Calculated properties

r²SCAN run on Ta at the coincidence interface of Rh(111) with Ta-terminated WC-type TaN(0001), substitutional solute on the Rh sublattice at 3.3 Å from the interfacial plane, 1.00 nm² per solute, 16:13 supercell matching, rotation 13.9°, in-plane strain in TaN of 1.5% and 1.5% (remark: not checked against measurements; an idealized interface, with no sites tried inside the TaN) finished: segregation energy ΔE_seg from a bulk Rh substitutional site (negative if bound) = 0.24 eV
PBEsol run on Cr at the coincidence interface of Rh(111) with Ti-terminated TiN(111), one solute atom per 1.00 nm², matched at 16:13 surface cells, rotated by 13.9°, TiN strained by -0.4% and -0.4% (remark: not checked against measurements; an idealized interface, with no sites tried inside the TiN) finished: lowest segregation energy, referenced to a substitutional site in bulk Rh (negative values favour segregation) = 0.17 eV
r²SCAN run on niobium impurity at the CSL Σ5 (310)[001] symmetric tilt boundary in fcc rhodium, segregation site: most open Rh, boundary area per solute atom = 0.91 nm² (remark: this method missed its lab check) finished: segregation energy ΔE_seg from a bulk Rh substitutional site (negative if bound) = -0.07 eV